formula, functional, remark, 0 K dissociation energy [eV]
unimolecular decomposition of isolated P(SiH3)⁻ to SiH3⁻ and atomic P, ωB97M-V//ωB97X-D3(BJ), not checked against measurements, 2.92